Computed values

formula; symmetry; method; remark; net spin moment [μB per atom]
LiBi₂O₅; C2/c; r²SCAN; -; 0.0
LuTiNbO₆; P3; HSE; -; 0.0
KZn₄AsP₂; R3m; r²SCAN; -; 0.0
Cd₂ZrCl₅; I4/m; r2SCAN+D4; -; 0.0
LiGa2CrF6; Fm-3m; r2SCAN+U; the magnetic order is undecided; 0.0
LaNiAsN; P6̄m2; r²SCAN; the magnetic order is undecided; 0.2
LiAcCl₄; I4₁/a; r2SCAN+rVV10; -; 0.0
BiOF; Pnma; r²SCAN; -; 0.0